Simulation summary

PBE0-D3(BJ) predicts that the gas-phase reaction cyclo[CH(SiI3)CHCHCHCH] → Cp + SiI3 (remark: not checked against measurements) has a reaction enthalpy at 298 K of 268.7 kJ/mol and a ΔrS at 298 K, 1 bar of 199 J/(mol K).

ωB97M-V//PBE0-D3(BJ) gives the gas-phase reaction Al(CH3CH(CH3)O)Cl2 → Al(CH3CH(CH2)O)Cl + HCl (remark: not checked against measurements) a reaction enthalpy at 298 K of 243.2 kJ/mol.

ωB97M-V//PBE0-D3(BJ) predicts that the gas-phase reaction W(OiPr)5 → W(OH)(OiPr)4 + propene (remark: not checked against measurements) has a reaction enthalpy at 298 K of 67.9 kJ/mol, a reaction free energy at 298 K and 1 bar of 12 kJ/mol, a reaction free energy at 500 K and 1 bar of -28 kJ/mol and a reaction free energy at 700 K and 1 bar of -68 kJ/mol.

ωB97M-V//ωB97X-D3(BJ) gives the gas-phase reaction Hf(N(CH3)2)3Cp + SiH3OH → Hf(N(CH3)2)2(OSiH3)Cp + HN(CH3)2 (second reactant: a molecular model of a lone silanol, in its smallest model; surface modeled: silica) (remark: not checked against measurements) an enthalpy of reaction at 298 K of -95.1 kJ/mol, a Gibbs free energy of reaction at 100 °C and 1 bar of -96.5 kJ/mol, a Gibbs free energy of reaction at 200 °C and 1 bar of -96.3 kJ/mol, a Gibbs free energy of reaction at 300 °C and 1 bar of -95.9 kJ/mol and a Gibbs free energy of reaction at 400 °C and 1 bar of -95.3 kJ/mol.

CCSD(T)//PBE0-D3(BJ) gives the gas-phase reaction SeH(NH2) → Se + NH3 (remark: not checked against measurements) a reaction enthalpy at 298 K of 96.3 kJ/mol.

r2SCAN+rVV10//PBE0-D3(BJ) gives the gas-phase reaction Al(CH3CH(CH2)CH3)2Br → AlBr + CH3CH(CH3)CH2CH2CH(CH3)CH3 (remark: not checked against measurements) a reaction enthalpy at 298 K of 111.9 kJ/mol.

PBE0-D3(BJ)//ωB97X-D3(BJ) predicts that the homogeneous gas reaction MoOF4 + SiH4 → Mo(SiH3)(OH)F4 (addition route) (remark: not checked against measurements; a species has a lower, rearranged form) has an enthalpy of reaction at 298 K of 98.6 kJ/mol.

PBE0-D3(BJ)//ωB97X-D3(BJ) predicts that the gas-phase reaction Al(CH3CH(CH3)O)(CH3)2 + Si(NH2)(OSiH3)3 → Al(NHSi(OSiH3)3)(CH3)2 + CH3CH(CH3)OH (second reactant: a molecular model of an amino group on oxide; surface modeled: silicon oxynitride) (remark: not checked against measurements; the pair has a much lower bound form, so the molecule may stay on the site instead; the new group bends back onto the metal, which a surface may not allow) has an enthalpy of reaction at 298 K of 21.8 kJ/mol.

ωB97M-V//PBE0-D3(BJ) gives the gas-phase reaction RuOF2 → RuF2 + O (remark: not checked against measurements; a ground state's spin is unsure; spin-orbit coupling is treated only roughly) a reaction enthalpy at 298 K of 395.2 kJ/mol.

RPBE//PBE0-D3(BJ) gives the gas-phase reaction cyclo[C(CCH)CHCHCHCHCH] → cyclo[C(CCH)CHCCHCHCH] + H a reaction enthalpy at 298 K of 441.4 kJ/mol.

PBE0-D3(BJ) predicts that the gas-phase reaction Pd(hfac)2 + H2O → Pd(OH)(hfac) + Hhfac (hfac: hexafluoroacetylacetonato) (remark: not checked against measurements) has a reaction enthalpy at 298 K of 182.0 kJ/mol and a molar reaction entropy Δ_rS_m at 298 K and 1 bar of 78 J/(mol K).

PBE0-D3(BJ)//ωB97X-D3(BJ) predicts that the gas-phase reaction Hf(N(CH3)2)3Cp + SiH3OH → Hf(N(CH3)2)3(OSiH3) + CpH (second reactant: a molecular model of a lone silanol, in its smallest model; surface modeled: silica) (remark: not checked against measurements) has an enthalpy of reaction at 298 K of -14.8 kJ/mol.

PBE0-D3(BJ) predicts that the gas-phase reaction BH2(nPr) → BH + C3H8 (remark: not checked against measurements) has a reaction enthalpy at 298 K of 375.1 kJ/mol and a molar reaction entropy Δ_rS_m at 298 K and 1 bar of 126 J/(mol K).

r2SCAN+rVV10//PBE0-D3(BJ) predicts that the gas-phase reaction cyclo[CH(CH3)CH2CH2CH2CH2] → cyclo[C(CH3)CH2CH2CH2CH] + H2 (remark: not checked against measurements) has a reaction enthalpy at 298 K of 105.0 kJ/mol.

RPBE//PBE0-D3(BJ) gives the gas-phase reaction Si3H8 → SiH3SiH2 + SiH3 (remark: not checked against measurements) a reaction enthalpy at 298 K of 275.6 kJ/mol.

PW6B95-D3(BJ)//ωB97X-D3(BJ) predicts that the gas-phase ligand exchange IrH(CO)4 + AlCl3 → IrCl(CO)4 + AlHCl2 (remark: not checked against measurements) has an enthalpy of reaction at 298 K of 147.0 kJ/mol.

r2SCAN-D4//ωB97X-D3(BJ) predicts that the gas-phase abstraction NiCl2 + SiH3 → NiCl + SiH3Cl (remark: the same calculation in ωB97M-V missed its lab check on transition metals' reaction enthalpies) has an enthalpy of reaction at 298 K of -42.0 kJ/mol.

CCSD(T)//ωB97X-D3(BJ) predicts that gas-phase silyl group transfer between SiH2I2 and SiH4 producing SiH3SiH2I and HI (remark: not checked against measurements) has an enthalpy of reaction at 298 K of 74.0 kJ/mol.

r2SCAN-D4//ωB97X-D3(BJ) (ωB97X-V for some structures) predicts that the gas-phase oxidative addition of SiH2Cl2 to Ru(C6H6) to form Ru(SiH2Cl)(C6H6)Cl (remark: the same calculation in ωB97M-V missed its lab check on transition metals' reaction enthalpies) has an enthalpy of reaction at 298 K of -221.7 kJ/mol.

PBE0-D3(BJ)//ωB97X-D3(BJ) predicts that the gas-phase protolysis Rh(cod)Cp + HI → Rh(cod)I + CpH (cod: 1,5-cyclooctadiene) (remark: the same calculation in ωB97M-V missed its lab check on transition metals' reaction enthalpies) has an enthalpy of reaction at 298 K of 46.1 kJ/mol.

r2SCAN-D4//ωB97X-D3(BJ) gives the gas-phase oxidative addition Ir(C2H4)(acac) + Si2H6 → Ir(C2H4)(SiH3)2(acac) (acac: acetylacetonate) (remark: the same calculation in ωB97M-V missed its lab check on transition metals' reaction enthalpies; the bond is only partly broken in the product) an enthalpy of reaction at 298 K of -283.6 kJ/mol.

CCSD(T)//ωB97X-D3(BJ) gives the gas-phase formation of TaHI4 and SiH3SiH2I from TaI5 and Si2H6 via ligand exchange (remark: not checked against measurements) an enthalpy of reaction at 298 K of 23.0 kJ/mol.

ωB97M-V//PBE0-D3(BJ) in PySCF predicts that the gas-phase reaction SiCl3(NHMe) → SiHCl3 + HN=CH2 (remark: not checked against measurements) has a reaction enthalpy at 298 K of 185.1 kJ/mol.

ωB97M-V//ωB97X-D3(BJ) predicts that the gas-phase reaction Si(CH3)3(NHSi(CH3)3) + SiH(OSiH3)3 → SiH(CH3)3 + Si(CH3)3(NHSi(OSiH3)3) (second reactant: a molecular model of a hydride; surface modeled: silica) (remark: not checked against measurements) has an enthalpy of reaction at 298 K of -22.7 kJ/mol, a Gibbs free energy of reaction at 100 °C and 1 bar of -19.6 kJ/mol, a Gibbs free energy of reaction at 200 °C and 1 bar of -18.5 kJ/mol, a Gibbs free energy of reaction at 300 °C and 1 bar of -17.3 kJ/mol and a Gibbs free energy of reaction at 400 °C and 1 bar of -16.0 kJ/mol.